* MnO (space group Pm-3n): r2SCAN+U density 3.61 g/cm³, energy above competing phases 101 meV/atom; vs experiment: MnO (manganosite, cubic, Fm-3m): density = 5.37 g/cm³
* Ni4DyB (space group P6/mmm, no. 191): r2SCAN density 9.36 g/cm³, energy above competing phases -23 meV/atom, states at Fermi level 0.37 per eV per atom
* GaNi2Co3Mn2 (space group P4mm, no. 99): r2SCAN density 8.33 g/cm³, energy above competing phases 61 meV/atom, cohesive energy 4.29 eV/atom, states at Fermi level 0.47 per eV per atom
* Li2ThO3 (space group C2/c): r2SCAN density 5.71 g/cm³, energy above competing phases 186 meV/atom, cohesive energy 5.84 eV/atom
* BaLaMgO2(BO3) (space group P4bm): r2SCAN density 5.51 g/cm³, energy above competing phases 14 meV/atom, cohesive energy 6.30 eV/atom
* Co5Si2 (space group C2/m, no. 12): r2SCAN density 7.80 g/cm³, energy above competing phases 24 meV/atom, cohesive energy 4.96 eV/atom, states at Fermi level 0.46 per eV per atom
* Ca2NBr (calcium nitride bromide) (space group R-3m, no. 166): r2SCAN density 3.56 g/cm³, energy above competing phases -126 meV/atom, cohesive energy 4.22 eV/atom
* Ga4Cu3Ni8Mn5 (space group I4mm, no. 107): r2SCAN density 8.35 g/cm³, energy above competing phases 22 meV/atom, cohesive energy 4.12 eV/atom, states at Fermi level 0.34 per eV per atom
* L21 AlTaCo2: r2SCAN density 10.42 g/cm³, energy above competing phases -102 meV/atom, cohesive energy 5.75 eV/atom, states at Fermi level 0.19 per eV per atom
* CaMn2Si2 (space group I4/mmm): r2SCAN density 3.89 g/cm³, energy above competing phases -22 meV/atom, cohesive energy 4.07 eV/atom, states at Fermi level 0.33 per eV per atom
* FeMn3Sr2As4 (space group Cm, no. 8): r2SCAN density 5.09 g/cm³, energy above competing phases 40 meV/atom, cohesive energy 3.76 eV/atom
* RaSrB2O5 (space group P4/nbm): r2SCAN density 5.85 g/cm³, energy above competing phases 60 meV/atom, cohesive energy 6.22 eV/atom
* half-Heusler NiMnSb (space group F-43m, no. 216): r2SCAN density 7.65 g/cm³, energy above competing phases -120 meV/atom, cohesive energy 3.86 eV/atom, states at Fermi level 0.29 per eV per atom; vs experiment: density = 7530 kg/m³ (C1_b half-Heusler)
* Pt2MnAl (space group I4/mmm): r2SCAN density 13.51 g/cm³, energy above competing phases 27 meV/atom, cohesive energy 5.45 eV/atom, states at Fermi level 0.26 per eV per atom
* TlOs2Mn4Te2 (space group I4/mmm, no. 139): r2SCAN density 9.65 g/cm³, cohesive energy 4.21 eV/atom, states at Fermi level 0.357 per eV per atom
* Heusler SnMnNi2 (space group Fm-3m, no. 225): r2SCAN density 8.86 g/cm³, energy above competing phases 10 meV/atom, cohesive energy 4.19 eV/atom, states at Fermi level 0.50 per eV per atom
* MnFe4Co5 (space group P4/mmm): r2SCAN density 8.27 g/cm³, energy above competing phases 5 meV/atom, cohesive energy 4.78 eV/atom, states at Fermi level 0.18 per eV per atom
* Mn4La3As3O4 (space group P4/mmm, no. 123): r2SCAN+rVV10 density 5.88 g/cm³, energy above competing phases 97 meV/atom, cohesive energy 5.45 eV/atom
* MnKCl2 (space group P4/mmm, no. 123): r2SCAN+U density 2.55 g/cm³, energy above competing phases 240 meV/atom
* CrFeLaO6 (space group P312, no. 149): r2SCAN density 5.21 g/cm³, cohesive energy 5.54 eV/atom
* wurtzite lithium chloride: r2SCAN density 1.72 g/cm³, energy above competing phases -2016 meV/atom, cohesive energy 3.51 eV/atom; vs experiment: LiCl (NaCl structure, Fm-3m): cohesive energy = 3.42 eV per atom; LiCl (rock-salt, Fm-3m): density = 2.068 g/cm³ (298 K)
* CaZn(CO3)2 (space group I-42d): r2SCAN density 3.29 g/cm³, cohesive energy 5.53 eV/atom; vs experiment: CaZn(CO3)2 (minrecordite, R-3): density = 3.45 g/cm³
* MnCs2Cl5 (space group P4/mmm, no. 123): r2SCAN+U+rVV10 density 3.20 g/cm³, energy above competing phases 4 meV/atom